compound; system; functional; remark; ⟨d⟩ of the stretching bonds [Å]
amorphous SiO2 surface with 4.1 OH groups per nm²; "band of the O-H stretch of hydrogen-bonded OH bonded to Si (the 2nd highest in wavenumber of 3 such; one mode per cell) at the reacting site after the step O-H* + SiMe3(NEt2) → O-SiMe2(NEt2)* + CH4, A_cell = 1.5 nm²"; GGA-PBEsol; "one small patch, and a learned potential made the glass; the product may have lower forms"; 1.008